When Ge1 Si2 (space group No. 164) (+1% (0001) biaxial strain) is calculated with DFT (r2SCAN), the volume is 21.2 Å³ per atom.

When Ba1 O6 Pt1 W1 (space group No. 149) is calculated with DFT (PBEsol), the volume is 15.1 Å³ per atom.

When Y2CuAgC (space group P4/mmm) is calculated with DFT (PBEsol), the volume is 18.3 Å³ per atom.

When C1 Hf2 N4 (space group No. 164) (uniaxially strained by +1% along [0001]) is calculated with DFT (LDA), the volume is 11.9 Å³ per atom.

When Co5 Zr1 (space group No. 216) is calculated with MS1, the volume is 12.7 Å³ per atom.

When Be2 Li3 Na1 S3 Te1 (space group No. 8) is calculated with PET-MAD-S 1.6 (machine-learned potential), the volume is 18.4 Å³ per atom.

We ran BEEF-vdW on As3 B2 K6 P1 (space group No. 1) and found that its volume is 32.1 Å³ per atom.

When HfIrCu (space group Cmcm) is calculated with DFT (LDA), the volume is 15.4 Å³ per atom.

When As1 Bi3 Nb1 Ta3 (space group No. 8) is calculated with DFT (r2SCAN), the volume is 21.5 Å³ per atom.

When AgPdSn (space group Imm2) is calculated with DFT (PBEsol), the volume is 17.6 Å³ per atom.

We ran HSEsol on As4 Ga1 In3 (space group No. 115) and found that its volume is 26.2 Å³ per atom.

When Se2 Sn1 Zn1 (space group No. 186) is calculated with SCAN+rVV10, the volume is 26.2 Å³ per atom.

When Sc2Al2BiSb (space group I4mm) is calculated with DFT (PBEsol), the volume is 21.8 Å³ per atom.

When MgCdZn2Te4 (space group P3m1) is calculated with r2SCAN+D3(BJ), the volume is 30.9 Å³ per atom.

We ran GFN1-xTB (tight binding) on Pt2 Se6 Ti1 (space group No. 164) (remark: doubtful: it relaxed to a cell whose proportions differ from the given one's by over 8%) and found that its volume is 18.7 Å³ per atom.

When Ag1 Al2 Cu2 Pt3 (space group No. 69) is calculated with DFT (PBEsol), the volume is 13.8 Å³ per atom.